DFT results

At the CCSD(T)//PBE0-D3(BJ) level, the gas-phase reaction ZnMe2(NMe3) → ZnMe2 + NMe3 (remark: not checked against measurements) shows a ΔH<sub>diss</sub>(298 K) of the bond of 48.3 kJ mol⁻¹.
At the ωB97M-V//PBE0-D3(BJ) level, the gas-phase reaction HfMe(OMe)3 → Hf(OMe)3 + Me (remark: not checked against measurements) shows a ΔH<sub>diss</sub>(298 K) of the bond of 327.6 kJ mol⁻¹, a Gibbs free energy of reaction at 298 K and 1 bar of 272 kJ mol⁻¹, a Gibbs free energy of reaction at 500 K and 1 bar of 233 kJ mol⁻¹ and a Gibbs free energy of reaction at 700 K and 1 bar of 194 kJ mol⁻¹.
According to ωB97M-V//PBE0-D3(BJ), the gas-phase reaction SiMe3(CH2tBu) → SiMe3 + CH2tBu has a ΔH<sub>diss</sub>(298 K) of the bond of 377.2 kJ mol⁻¹, a Gibbs free energy of reaction at 298 K and 1 bar of 318 kJ mol⁻¹, a Gibbs free energy of reaction at 500 K and 1 bar of 276 kJ mol⁻¹ and a Gibbs free energy of reaction at 700 K and 1 bar of 235 kJ mol⁻¹.
According to PBE0-D3(BJ), the gas-phase reaction MgCl(NMe2) → MgCl + NMe2 (remark: not checked against measurements) has a ΔH<sub>diss</sub>(298 K) of the bond of 256.3 kJ mol⁻¹ and a reaction entropy ΔS<sub>r</sub> (298 K, 1 bar) of 161 J/(mol K).
At the ωB97M(2)//PBE0-D3(BJ) level, the gas-phase reaction Sn(NEtMe)2 → Sn(NEtMe) + NEtMe (remark: not checked against measurements) shows a ΔH<sub>diss</sub>(298 K) of the bond of 257.2 kJ mol⁻¹.
At the r²SCAN-D4//PBE0-D3(BJ) level, the gas-phase reaction Ti(NMe2)3(OEt) → Ti(NMe2)3 + OEt (remark: not checked against measurements) shows a ΔH<sub>diss</sub>(298 K) of the bond of 433.4 kJ mol⁻¹.
According to ωB97M(2)//PBE0-D3(BJ), the gas-phase reaction Hf(OH)3 → Hf(OH)2 + OH (remark: not checked against measurements) has a ΔH<sub>diss</sub>(298 K) of the bond of 518.5 kJ mol⁻¹.
According to r²SCAN-D4//PBE0-D3(BJ), the gas-phase reaction VMe4 → VMe3 + Me has a ΔH<sub>diss</sub>(298 K) of the bond of 226.9 kJ mol⁻¹.
At the ωB97M(2)//PBE0-D3(BJ) level, the gas-phase reaction AsHMe2 → AsMe2 + H shows a ΔH<sub>diss</sub>(298 K) of the bond of 305.2 kJ mol⁻¹.
According to PBE0-D3(BJ), the gas-phase reaction SiMe3Br → SiMe3 + Br has a ΔH<sub>diss</sub>(298 K) of the bond of 411.5 kJ mol⁻¹ and a reaction entropy ΔS<sub>r</sub> (298 K, 1 bar) of 138 J/(mol K).
At the ωB97M(2)//PBE0-D3(BJ) level, the gas-phase reaction SnCl2(OH2) → SnCl2 + H2O (remark: not checked against measurements) shows a ΔH<sub>diss</sub>(298 K) of the bond of 63.0 kJ mol⁻¹.
At the ωB97M-V//PBE0-D3(BJ) level, the gas-phase reaction Fe(hfac)3 → Fe(hfac)2 + hfac (hfac: hexafluoroacetylacetonato) (remark: not checked against measurements; a ground state's spin is unsure) shows a ΔH<sub>diss</sub>(298 K) of the bond of 216.1 kJ mol⁻¹, a Gibbs free energy of reaction at 298 K and 1 bar of 153 kJ mol⁻¹, a Gibbs free energy of reaction at 500 K and 1 bar of 108 kJ mol⁻¹ and a Gibbs free energy of reaction at 700 K and 1 bar of 62 kJ mol⁻¹.